Simulation summary

Q: What does r²SCAN give for La5ZnSi2 (space group I4/mcm)?
A: The worst-axis resistivity scaling figure of merit ρ0 × λ is 39.4 ×10⁻¹⁶ Ω m² and the current spin polarisation P is -14 %.